DFT results

Calculations on Ba₂Zn₂OSe₂F₂ (I4/mmm, No. 139) with DFT-r2SCAN yield an average volume per atom of 19.3 A^3/atom.
With MACE-MPA-0 (machine-learned potential), we obtain for CaPd₂GeSi (I4mm, No. 107) an average volume per atom of 18.3 A^3/atom.
With DFT-r2SCAN, we obtain for ordered Sc₀.₇₅Ga₀.₂₅N (Pmmm, No. 47) (under biaxial strain of +1.6% in the (010) plane) an average volume per atom of 11.2 A^3/atom.
With PET-MAD-S 1.6 (machine-learned potential), we obtain for Al6PAs5 (C222) (+1.5% biaxial strain in the (001) plane) an average volume per atom of 22.8 A^3/atom.
With DFT (LDA), we obtain for CoAuSn₂ (P-3m1, No. 164) an average volume per atom of 18.5 A^3/atom.
Calculations on Ca₂Rh₃Co₂B₄ (Fmmm, No. 69) with BEEF-vdW yield an average volume per atom of 13.0 A^3/atom.
With DFT-PBEsol, we obtain for CsRb₃AuI₂Cl (Pm, No. 6) an average volume per atom of 44.4 A^3/atom.
Calculations on TiNbCu₄ (Immm, No. 71) with DFT-PBEsol (remark: doubtful: it relaxed to a cell whose proportions differ from the given one's by over 8%) yield an average volume per atom of 13.0 A^3/atom.
With DFT-r2SCAN, we obtain for CaMnF₆ (R-3, No. 148) (under biaxial strain of +0.5% in the (0001) plane) (remark: doubtful: it relaxed to a cell whose proportions differ from the given one's by over 8%) an average volume per atom of 13.9 A^3/atom.
With vdW-DF, we obtain for GaGeTe (C2/m, No. 12) an average volume per atom of 31.9 A^3/atom.
Calculations on zinc-blende MgSe with DFT-PBEsol yield an average volume per atom of 26.1 A^3/atom.
With DFT-r2SCAN, we obtain for PbLaNaSeTe2 (Cmcm) an average volume per atom of 31.8 A^3/atom.
With PBE0, we obtain for MgCd2Zn4O7 (Cm) (+0.5% biaxial strain in the (001) plane) an average volume per atom of 10.7 A^3/atom.
With DFT-r2SCAN, we obtain for RbCdSbCl₆ (P312, No. 149) an average volume per atom of 33.1 A^3/atom.
With PET-OMat-S (machine-learned potential), we obtain for Zr2GeN (P63/mmc) an average volume per atom of 16.0 A^3/atom.
With r²SCAN+D3(BJ), we obtain for TiSn₂Se₆ (C2/m, No. 12) an average volume per atom of 25.1 A^3/atom.
With PET-OMAD-S (machine-learned potential), we obtain for RbBiO2 (C2/c) an average volume per atom of 21.0 A^3/atom.
Calculations on Ga₂AlNP₂ (P3m1, No. 156) (under biaxial strain of +3% in the (0001) plane) with DFT-PBEsol yield an average volume per atom of 17.8 A^3/atom.
With HISS, we obtain for MgBePb₂As₄ (I-4, No. 82) an average volume per atom of 25.6 A^3/atom.
With DFT-r2SCAN, we obtain for NaAlSe₂ (C2/c, No. 15) (under biaxial strain of +1.6% in the (001) plane) an average volume per atom of 25.8 A^3/atom.
With DFT-r2SCAN, we obtain for Zn₃PI₃ (Pm, No. 6) an average volume per atom of 30.1 A^3/atom.
Calculations on InAl3N3P (P3m1) with DFT (LDA) yield an average volume per atom of 13.6 A^3/atom.
Calculations on MgMnAu₃Sn (R3m, No. 160) with DFT-r2SCAN (remark: not the ground state) yield an average volume per atom of 19.5 A^3/atom.
With DFT-PBEsol, we obtain for MoW2RuCN (Imm2) an average volume per atom of 11.8 A^3/atom.
Calculations on SrMg₂N₂ (P-3m1, No. 164) (under biaxial strain of -1% in the (0001) plane) with DFT-r2SCAN yield an average volume per atom of 14.1 A^3/atom.
Calculations on WTi (P42/mmc) with DFT-r2SCAN yield an average volume per atom of 16.3 A^3/atom.
With PET-OMat-S (machine-learned potential), we obtain for CsRbTl2Hg2S4 (P2) an average volume per atom of 38.8 A^3/atom.
With DFT-r2SCAN, we obtain for BaBe₂N₂ (I4/mcm, No. 140) an average volume per atom of 13.4 A^3/atom.
With DFT-PBEsol, we obtain for RbLaIn₂Cl₆ (R3, No. 146) an average volume per atom of 35.1 A^3/atom.
Calculations on ordered Mg₀.₅Zn₀.₅O (Pmn2₁, No. 31) with rigid-ion Morse (force field) yield an average volume per atom of 12.4 A^3/atom.
With DFT-r2SCAN, we obtain for ZrTiNi6 (Cmmm) an average volume per atom of 12.2 A^3/atom.
With r²SCAN+D3(BJ)-ATM+SOC, we obtain for CsMgAgS2 (Cmme) an average volume per atom of 27.0 A^3/atom.